The reaction Hf* + 4 F* + HBr(g) → HfF3Br(g) + HF(g) at the added Hf atom (originally bonded to 6 F) on HfF4(100) with one added HfF4 unit (in-plane supercell area: 1.52 nm2) was studied in r2SCAN+rVV10 (remark: this method missed its lab check on which materials etch), where its overall reaction energy per atom removed equals 2.29 eV.
Tricarbonyl(trimethylenemethane)ruthenium adsorbed on a full inhibitor layer of butanoic acid (bound by nPrCOOH + OH* → C4H7O2* + H2O; 3.4 per nm²) on OH-terminated amorphous SiO2 (4.1 OH nm⁻²) (1.45 nm² periodic slab model) was studied in transition-state theory on r2SCAN+rVV10 (remark: not checked against measurements; one patch of a glass that a learned potential made; the slab has a lower form; with estimated vibrations), where its Arrhenius activation energy of molecular desorption (250 °C) equals 0.58 eV, its log10 of the prefactor of molecular desorption in s⁻¹ (250 °C) equals 17.6, its log10 of the rate constant of molecular desorption in s⁻¹ (150 °C) equals 10.6, its log10 of the rate constant of molecular desorption in s⁻¹ (250 °C) equals 11.9 and its log10 of the rate constant of molecular desorption in s⁻¹ (350 °C) equals 12.8.
Within r2SCAN-D4//ωB97X-D3(BJ), the gas-phase dissociative ionization e⁻ + CF3CF2CHF2 → CHF2CFCF3⁺ + F + 2 e⁻ (parent molecule: 1,1,1,2,2,3,3-heptafluoropropane) is found to have a thermochemical threshold energy at 0 K of 14.59 eV.
the gas-phase dissociative electron attachment e⁻ + ScCl2(NHMe) → ScCl2 + NHMe⁻ was studied in PBE0-D3(BJ)//ωB97X-D3(BJ) (remark: not checked against measurements), where its thermochemical threshold energy at 0 K equals 3.82 eV.
wurtzite AlN with Mg on 8.33% of the cation sites and Ti on 8.33% of the cation sites ((0001) film at +2% biaxial strain, one quasi-random Al40Mg4Ti4N48 cell) was studied in GGA-PBEsol (remark: not checked against measurements), where its static permittivity perpendicular to c (at fixed strain) equals 9.51 and its static permittivity along c (at fixed strain) equals 12.73.
the H-transfer step from adsorbed CH3C(CH3)OH to the Cu(111) surface, CH3C(CH3)OH* → CH3C(CH3)O* + H* was studied in rev-vdW-DF2 (remark: not checked against measurements), where its reaction energy (each species adsorbed separately) equals -0.54 eV.
TiO2 in the rutile structure with Zr occupying 1 of the Ti sites in 8 formula units ((110) film at -2% biaxial strain, space group Imm2, the ideal rutile cell's axes a ≤ b) was studied in PBEsol on r2SCAN+rVV10 geometries (remark: this method missed its lab check; for one orientation of the dopants), where its optical permittivity along a equals 6.87, its optical permittivity along b equals 6.87 and its optical permittivity along c equals 8.12.
An inhibitor layer of butanethiol (bound by BuSH → C4H9S* + ½ H2) on clean (110) surface of molybdenum (1.54 nm² periodic slab model) was studied in RPBE//r2SCAN+rVV10 (remark: r2SCAN+rVV10 missed its lab check on layers' densities and losses), where its reaction energy per added molecule (from 0 to 0.7 per nm²) equals -1.73 eV, its reaction energy per added molecule (from 0.7 to 1.3 per nm²) equals -1.64 eV, its reaction energy per added molecule (from 1.3 to 2 per nm²) equals -1.62 eV, its reaction energy per added molecule (from 2 to 2.6 per nm²) equals -1.38 eV, its reaction energy per added molecule (from 2.6 to 3.3 per nm²) equals -1.33 eV and its reaction energy per added molecule (from 3.3 to 3.9 per nm²) equals -1.40 eV.
Within CCSD(T)//ωB97X-D3(BJ), gaseous SeOF2 (name: difluorooxoselenium) (remark: not checked against measurements) is found to have a vertical ionization energy of 12.39 eV, an adiabatic ionization energy of 11.96 eV, a vertical electron affinity of -0.05 eV and an anion vertical detachment energy of 3.58 eV.
Within ωB97M-V//ωB97X-D3(BJ), the reaction TaOBr2⁺(g) → TaBr2(g) + O⁺(g) (remark: not checked against measurements; a ground state's spin is unsure) is found to have a dissociation energy at 0 K of 13.28 eV.
Within transition-state theory on RPBE with rev-vdW-DF2's prefactor, a single N adatom on bare Ti-terminated TiN(111) (remark: the same calculation in r2SCAN+rVV10 missed its lab check on barriers; the program warned about an electronic state; the slab's magnetism may be an artefact) is found to have a rate per path of hopping in the easiest direction (25 °C) of 6.1 s⁻¹, a rate per path of hopping in the easiest direction (100 °C) of 1700 s⁻¹, a rate per path of hopping in the easiest direction (250 °C) of 1.1e+06 s⁻¹ and a rate per path of hopping in the easiest direction (400 °C) of 3.8e+07 s⁻¹.
Within PBE0-D3(BJ)/SMD//B3LYP-D4, the aqueous cleavage of the Si-O bond of Si(OH)3-OH by H3PO4 with H3O⁺ (3 further explicit waters, etchant at 1 mol/L, its parts already together, associative path) (remark: this method missed its lab check; the change with temperature is unreliable) is found to have a log10 of the Eyring rate per bond in s⁻¹ (80 °C, 1 mol/L of preassociated etchant) of 4.2 and a log10 of the Eyring rate per bond in s⁻¹ (160 °C, 1 mol/L of preassociated etchant) of 4.0.
A Zn atom (bonded to 4 O; 3.66 Å from the defect) at an O vacancy (charge +2; the missing O was bonded to 1 In, 1 Ga and 2 Zn; nearest metals Zn at 1.9 Å, Ga at 2.0 Å, In at 2.0 Å, Zn at 2.7 Å and Zn at 3.7 Å) in amorphous 2:1:1 indium-gallium-zinc oxide was studied in r²SCAN (remark: such values missed their lab check; a learned potential made the glass; includes a lasting rearrangement of the glass), where its quadrupole coupling C_Q of ⁶⁷Zn equals 32.0 MHz and its field-gradient asymmetry η equals 0.58.
Within HSE06 (partly with r2SCAN force constants) + T-matrix and Boltzmann transport, substitutional vanadium on the carbon site in 3C-silicon carbide (relaxed off-site V, interstitial–vacancy-like configuration, defect charge +3, excluding scattering by free electrons and holes) (remark: the same calculation in r2SCAN missed its lab check on dopants that give free carriers; the defect's scattering is probably a little low; may not be converged in the phonon mesh) is found to have a threshold defect concentration (lowering the lattice thermal conductivity at 300 K by 10%) of 1.9e+18 cm⁻³ and a threshold defect concentration (lowering the lattice thermal conductivity at 300 K by 50%) of 3.1e+19 cm⁻³.
Within GGA-PBEsol, Ti-doped polar orthorhombic Hf0.5Zr0.5O2 (Pca2₁) with Ti on 6.25% of cation sites (-1% biaxial strain relative to the polar phase's (001) plane, lowest-energy orientation for this phase, one Hf15Zr15Ti2O64 SQS cell) (remark: not checked against measurements) is found to have a shortest edge of the pseudocubic cell of 4.964 Å, a middle edge of the pseudocubic cell of 5.073 Å and a longest edge of the pseudocubic cell of 5.181 Å.
Within PBEsol on r2SCAN+rVV10 geometries, (La, H) co-doped anatase TiO2 (1 La_Ti + 1 H_i in 16 f.u.) (zero-stress geometry in Pm, lowest-energy atomic arrangement found, directions of the perfect anatase cell, taking a ≤ b) (remark: not checked against measurements) is found to have a mean Born effective charge of O along a of -3.10 e, a mean Born effective charge of O along b of -3.05 e, a mean Born effective charge of O along c of -2.72 e, a mean Born effective charge of H along a of 0.67 e, a mean Born effective charge of H along b of 0.42 e and a mean Born effective charge of H along c of 0.38 e.